crystal  space group  functional  remark  result
NaBO$_2$  P2$_1$/c  HSE  -  calculated E$_g$ 6.99 eV
LaCoBr  P-3m1  r²SCAN  the magnetic order is undecided  magnetization M 0.37 μB per atom
BaSrCoWO$_6$  F$\bar{4}$3m  r2SCAN+U  -  mean atomic volume 13.0 Å3/atom
Co$_2$TiIn  Fm$\bar{3}$m  PBEsol+Gutzwiller  -  m*/m$_{band}$ (Gutzwiller approximation) 1.25; γ per f.u. (Gutzwiller) 17.2 mJ/(mol K²); r.m.s. on-site magnetic moment per Cartesian component at the largest-moment site (Gutzwiller method) 1.50 μB
LiCaNiF$_6$  C2/c  r²SCAN  -  mean atomic volume 11.9 Å3/atom
Mn$_4$PdTe$_4$  I$\bar{4}$2m  r2SCAN+rVV10  -  crystal density 6.02 g/cm³; energy relative to competing phases 88 meV per atom; atomization energy per atom 3.60 eV atom⁻¹
Ac$_2$NiMnO$_6$  R$\bar{3}$  PBE+U  -  magnetization M 0.50 μB per atom
EuRu$_2$As$_2$  I4/mmm  r²SCAN  -  formation enthalpy -0.79 eV atom⁻¹